First-principles data

all-amorphous Al2O3-on-InGaZn4O7 stack, Zn atom (bonded to 2 O at 2.00 to 2.15 Å and 1 Al at 2.77 Å; 1.2 Å from the defect's centre; 0.6 Å into the amorphous InGaZn4O7 from the interface) at an O vacancy (charge 0; 0.1 Å into the amorphous Al2O3 from the interface) in a stack by HSE06 ΔSCF (remark: atoms' shifts narrowly missed their lab check; one small model of the interface; includes a wider rearrangement of the stack) -> ΔBE(Zn 2p) vs. the interior mean of defect-free amorphous InGaZn4O7 0.01 eV
amorphous In-Zn mixed oxide with a molar In-to-Zn ratio of 1:3, Zn atom (with a share of the trapped electrons; neighbours O at 1.98, 2.06 and 2.15 Å; nearest metal Zn at 2.44 Å; 1.75 Å from the defect) at an O vacancy with one H 3.7 Å away (charge -1; as H on metal; the missing O was bonded to 4 Zn; the metals nearest to the vacant site are Zn at 1.3 Å, Zn at 1.7 Å, Zn at 1.7 Å, Zn at 2.8 Å and In at 3.3 Å) by r²SCAN ΔSCF (remark: not checked against measurements; a learned potential made the glass; it may ionize in a larger cell; metals trap two of the electrons, and in HSE06 such forms are almost never as stable as charge +1; includes a lasting rearrangement of the glass; without the cell's charged background, about 0.2 eV higher per unit of positive charge) -> Zn 2p chemical shift in binding energy, referenced to the average of all Zn sites in the defect-free film -0.31 eV
low-density a-InGaZnO4 (ρ = 5.24 g/cm³), metal atom (of those within 4 Å) whose 1s level changes most at an O vacancy (charge +2) by r²SCAN ΔSCF (remark: not checked against measurements; a learned potential made the glass; without the cell's charged background, about 0.2 eV higher per unit of positive charge; some sites aren't minima in HSE06; most sites include a lasting rearrangement of the glass) -> average Zn 2p chemical shift at 21 zinc sites from the mean zinc binding energy in the defect-free film 0.60 eV, Zn 2p XPS binding-energy shift from the element's average in the defect-free film (lowest of 21 sites occupied by Zn) -0.73 eV, Zn 2p core-level binding energy shift relative to the Zn average in the defect-free film (maximum over 21 sites where the atom is Zn) 1.28 eV, mean Zn 2p core-level binding-energy shift over the 12 sites bonded to 3 O (relative to the Zn mean in the defect-free film) 0.80 eV
amorphous mixed oxide of indium, gallium and zinc in the atomic proportions 1:2:1, Zn atom (with a share of the trapped electrons; neighbours O at 2.06 and 2.06 Å; nearest metal Ga at 2.95 Å; 4.62 Å from the defect) at an O vacancy holding one H (charge -1; as H on metal; the missing O was bonded to 2 In, 1 Ga and 1 Zn; nearest metals Zn at 1.9 Å, In at 2.3 Å, In at 2.3 Å, Ga at 2.5 Å and In at 3.4 Å) by r²SCAN ΔSCF (remark: not checked against measurements; a learned potential made the glass; it may ionize in a larger cell; metals trap two of the electrons, and in HSE06 such forms are almost never as stable as charge +1; without the cell's charged background, about 0.2 eV higher per unit of positive charge) -> Zn 2p chemical shift in binding energy, referenced to the average of all Zn sites in the defect-free film -0.17 eV